- Si (Fd-3m) with V on 1.56% of the Si sites (7.7×10²⁰ cm⁻³), periodic array of neutral dopants, at the undoped r2SCAN lattice, no spin-orbit coupling: HSE06 on r2SCAN geometries (remark: not checked against measurements; its carriers are neither clearly free nor bound; the valence band edge is ill-defined) mean energy of the second-lowest majority-spin vanadium d level in the conduction band above the valence band maximum 1.96 eV, second-lowest majority-spin V d conduction-band level bottom above the VBM 1.96 eV, highest energy of the second majority-spin V d-like level from the bottom in the conduction band above the top of the valence band 1.96 eV, occupation of the second-lowest majority-spin V d level in the CB 0.0 %, localisation on V of the next-to-lowest majority-spin V d level in the conduction band 45 %
- hexagonal SiC (4H, P6₃mc) containing 7.6×10²⁰ V atoms/cm³ in place of 1.56% of the Si atoms, ordered array of neutral impurities on quasi-cubic (k) sites, 4 nearest-neighbor C, pure host's r2SCAN lattice, local symmetry C_1h, spin-orbit coupling neglected: HSE06 on r2SCAN geometries (remark: not checked against measurements; another form is close in energy, and other methods may prefer it) mean energy of the second-lowest majority-spin vanadium d level in the conduction band above the valence band maximum 4.04 eV, second-lowest majority-spin V d conduction-band level bottom above the VBM 3.97 eV, highest energy of the second majority-spin V d-like level from the bottom in the conduction band above the top of the valence band 4.15 eV, occupation of the second-lowest majority-spin V d level in the CB 0.0 %, localisation on V of the next-to-lowest majority-spin V d level in the conduction band 44 %